Simulation summary

At the GGA-PBE level, L11 NiCu shows a density of states within about 0.2 eV of the Fermi level of 0.847 states/eV per atom and a mean Fermi velocity of 3.524 10⁵ m/s. At the LDA level, AgPb [#221] shows a density of states within about 0.2 eV of the Fermi level of 0.382 states/eV per atom and a mean Fermi velocity of 10.60 10⁵ m/s. At the GGA-PBEsol level, W3Mo2(001) surface [#12] (10.0 Å slab) shows a density of states within about 0.2 eV of the Fermi level of 0.709 states/eV per atom. At the GGA-PBE level, a (11-20) slab of FePd (iron palladium) [#187] (6.8 Å slab) shows a density of states within about 0.2 eV of the Fermi level of 0.933 states/eV per atom, a spin polarisation near the Fermi level of -62.33 % and a largest spin moment on one atom of 3.086 μB. According to LDA, a freestanding sheet of HfNbS4 [#10] (4L) (remark: doubtful) has a density of states within about 0.2 eV of the Fermi level of 0.406 states/eV per atom. According to GGA-PBEsol, NbMo [#65] has a density of states within about 0.2 eV of the Fermi level of 0.634 states/eV per atom and a mean Fermi velocity of 7.566 10⁵ m/s. At the PW91 level, YSc4N5 [#139] shows a density of states within about 0.2 eV of the Fermi level of 0.024 states/eV per atom. According to GGA-PBEsol, the (001) surface of Ni3Al4 [C2/m] (9.0 Å film) has a density of states within about 0.2 eV of the Fermi level of 0.553 states/eV per atom. According to WC, a film with its surfaces parallel to the (111) planes of Mo (molybdenum) (approx. thickness 13 Å, Nb instead of the outermost Mo) has a density of states within about 0.2 eV of the Fermi level of 0.943 states/eV per atom. At the r2SCAN+D3(BJ) level, the (110) surface of IrO2 [P42/mnm] (6.3 Å film) shows a density of states within about 0.2 eV of the Fermi level of 0.569 states/eV per atom. According to GGA-PBE, Pt2Ga3(0001) surface [#164] (15.8 Å slab) (remark: doubtful) has a density of states within about 0.2 eV of the Fermi level of 0.218 states/eV per atom. According to GGA-PBEsol, Zr2NiZnAl2(010) surface [#12] (5.7 Å slab) has a density of states within about 0.2 eV of the Fermi level of 0.836 states/eV per atom. At the GGA-PBE level, the (0001) surface of Fe2O3 [R-3c] (6.6 Å film) shows a density of states within about 0.2 eV of the Fermi level of 0.786 states/eV per atom, a spin polarisation near the Fermi level of -96.44 % and a largest spin moment on one atom of 3.492 μB. At the GGA-PBEsol level, LaPtGe(110) surface [#109] (6.0 Å slab) shows a density of states within about 0.2 eV of the Fermi level of 0.695 states/eV per atom. At the GGA-PBE level, the (0001) surface of C40 NbSi2 [P6222] (8.8 Å film) shows a density of states within about 0.2 eV of the Fermi level of 0.759 states/eV per atom. At the LDA level, VMoAs2 [P-3m1] shows a density of states within about 0.2 eV of the Fermi level of 0.601 states/eV per atom and a mean Fermi velocity of 3.136 10⁵ m/s. According to LDA, a (11-20) slab of CuCrSe2 (copper chromium diselenide) [#160] (7.3 Å slab) (remark: doubtful) has a density of states within about 0.2 eV of the Fermi level of 0.303 states/eV per atom and a spin polarisation near the Fermi level of 49.67 %. According to r2SCAN+D3(BJ)-ATM, the (001) surface of VO2(B) [C2/m] (6.2 Å film) has a density of states within about 0.2 eV of the Fermi level of 0.277 states/eV per atom, a spin polarisation near the Fermi level of 100 % and a largest spin moment on one atom of 0.835 μB. At the GGA-PBE level, a film with its surfaces parallel to the (110) planes of Li2AgCd (approx. thickness 9 Å, Hg instead of the outermost Ag) shows a density of states within about 0.2 eV of the Fermi level of 0.423 states/eV per atom. At the GGA-PBE level, the (11-20) surface of NiAl [R-3m] (5.4 Å film) shows a density of states within about 0.2 eV of the Fermi level of 0.593 states/eV per atom. At the r²SCAN level, a film with its surfaces parallel to the (11-20) planes of CaSi2 (calcium disilicide) (approx. thickness 8 Å, Mg instead of the outermost Ca) shows a density of states within about 0.2 eV of the Fermi level of 0.289 states/eV per atom. At the GGA-PBEsol level, Ti3CN2(010) surface [#15] (9.0 Å slab) shows a density of states within about 0.2 eV of the Fermi level of 0.451 states/eV per atom. At the GGA-PBE level, Rh3Si2(0001) surface [#164] (5.0 Å slab) shows a density of states within about 0.2 eV of the Fermi level of 0.576 states/eV per atom. According to GGA-PBEsol, Ti2CN(110) surface [#123] (8.5 Å slab) has a density of states within about 0.2 eV of the Fermi level of 0.260 states/eV per atom.